Computed values

RbSc₄TiB₈O₂ (space group R3̄m) by r2SCAN+rVV10 -> ΔHf -1.4 eV/atom
Gd2RuO6 (space group P-3) by r2SCAN -> ΔHf -2.5 eV/atom
KHg₂ (space group P6/mmm) by r2SCAN -> ΔHf -0.3 eV/atom [measured: KHg2 (Imma): formation enthalpy = -20 kcal/mol (298 K)]
Li2LaAlTe4 (space group I-42m) by r2SCAN+rVV10 -> ΔHf -1.2 eV/atom
AlTaO4 (space group C2/m) by r2SCANh -> ΔHf -3.2 eV/atom
V2W4B2C5 (space group P-6m2) by r2SCAN -> ΔHf -0.3 eV/atom
FeTi₂TaO₈ (space group Pmma) by r2SCAN+U -> ΔHf -2.9 eV/atom
Tb₅ZrN₆ (space group C2/m) by r2SCAN -> ΔHf -2.0 eV/atom